First-principles data

Compound & Case & Method & Remark & Result \\
\hline
HCOOH on Cl-precovered Mo(321) (7.2 Cl/nm²) & 1.11 nm² cell & RPBE//rev-vdW-DF2 & the same calculation in rev-vdW-DF2 missed its lab check on clean surfaces; the layer rearranges into a higher form than its reference, and a lower one may exist & adsorption energy (negative if bound) 0.34 eV; change in adsorption energy from the clean surface (positive if weaker) 1.41 eV \\
amorphous In-Zn-O with In:Zn = 1:5 & Zn atom (bonded to 4 O; 2.49 Å from the defect) at an O vacancy (charge +2; the missing O was bonded to 2 In and 2 Zn; nearest metals In at 2.2 Å, Zn at 2.2 Å, In at 2.4 Å, Zn at 2.5 Å and Zn at 3.2 Å) & r2SCAN meta-GGA & such values missed their lab check; a learned potential made the glass; the structure isn't a minimum in HSE06 & quadrupole coupling C_Q of ⁶⁷Zn 23.9 MHz; field-gradient asymmetry η 0.51 \\